When the reaction Rh(acac)(cod)* → Rh(CH3C(O)CHC(CH2)O)(cod)* + H* on Rh(211) precovered with 5.6 Al per nm² (1.78 nm² cell, acac: acetylacetonate, cod: 1,5-cyclooctadiene) is calculated with r²SCAN+rVV10//rev-vdW-DF2 (remark: the same calculation in rev-vdW-DF2 missed its lab check on clean surfaces' barriers; the slab's lower magnetic state isn't used), the TS energy vs. gas-phase reactant is -3.19 eV.

We ran RPBE//rev-vdW-DF2 on the dissociation of adsorbed CH3CH2I into adsorbed C2H5 and I on PF3-precovered Ru(0001) (2.9 PF3 per nm²) (cell cross-section 1.02 nm^2) (remark: any barrier to entering the layer is left out) and found that its TS energy vs. gas-phase reactant is 0.43 eV.

We ran rev-vdW-DF2 on the reaction Mo(CH2CHCH2)Cp(CO)2* → Mo(CH2CHCH2)Cp(CO)* + CO* on Mo(110) precovered with 9.1 CO per nm² (cell cross-section 1.75 nm^2) (remark: this method missed its lab check on clean surfaces' barriers; any barrier to entering the layer is left out) and found that its TS energy vs. gas-phase reactant is -1.45 eV.